We ran r2SCAN+SOC + Boltzmann transport with a constant relaxation time on orthorhombic HfRuSi (space group Ima2) (r2SCAN cell and atomic positions, with b > a > c) (remark: the same calculation in r2SCAN missed its lab check on Hall coefficients for a constant mean free path; so anisotropic that a polycrystal's value can lie far from the mean) and found that its normal Hall coefficient at 295 K (low field along a, negative for n-type conduction) is 7.77 ×10⁻¹⁰ m³/C, its ordinary low-field Hall coefficient R_H for B ∥ b at 295 K (negative for electrons) is 4.35 ×10⁻¹⁰ m³/C, its ordinary Hall coefficient R_0 in the low-field limit (T = 295 K, H ∥ c, negative for electrons) is -3.61 ×10⁻¹⁰ m³/C and its ordinary R_H at 295 K (low-field limit, directional average, negative if electron-like) is 2.84 ×10⁻¹⁰ m³/C.
We ran r2SCAN + Boltzmann transport with a constant relaxation time on maldonite (Au2Bi) (r2SCAN-relaxed structure) (remark: this method missed its lab check on Hall coefficients for a constant mean free path) and found that its 295 K ordinary Hall coeff. (low field, − for electrons, + for holes) is 0.867 ×10⁻¹⁰ m³/C.
We ran PBEsol + Boltzmann transport with a constant relaxation time on cubic CdSr (space group Pm-3m) (r2SCAN-relaxed structure) (remark: the same calculation in r2SCAN missed its lab check on Hall coefficients for a constant mean free path) and found that its 295 K ordinary Hall coeff. (low field, − for electrons, + for holes) is 0.875 ×10⁻¹⁰ m³/C.
When Pt3Ge2 (space group Cmcm) (r2SCAN structure, axes a < c < b) is calculated with LAK + Boltzmann transport with a constant relaxation time (remark: the same calculation in r2SCAN missed its lab check on Hall coefficients for a constant mean free path; a component's sign depends on the scattering that is assumed), the normal Hall coefficient at 295 K (low field along a, negative for n-type conduction) is -0.904 ×10⁻¹⁰ m³/C, the ordinary low-field Hall coefficient R_H for B ∥ b at 295 K (negative for electrons) is -1.75 ×10⁻¹⁰ m³/C, the ordinary Hall coefficient R_0 in the low-field limit (T = 295 K, H ∥ c, negative for electrons) is -0.228 ×10⁻¹⁰ m³/C and the ordinary R_H at 295 K (low-field limit, directional average, negative if electron-like) is -0.960 ×10⁻¹⁰ m³/C.